non-crystalline In-Ga oxide of metal composition In:Ga = 1:2, In atom (bonded to 5 O and 1 H; to 6 O without the defect; 2.25 Å from the defect) at an O vacancy holding one H (charge +1; as H on metal; the missing O was bonded to 2 In and 2 Ga; nearest metals Ga at 1.9 Å, In at 2.1 Å, In at 2.3 Å, Ga at 2.5 Å and Ga at 3.7 Å) / HSE06 on r2SCAN geometries (remark: such values missed their lab check, which had only other elements; a learned potential made the glass; the structure isn't a minimum in HSE06) / ¹¹⁵In quadrupole coupling C_Q (eQV_zz/h) -235 MHz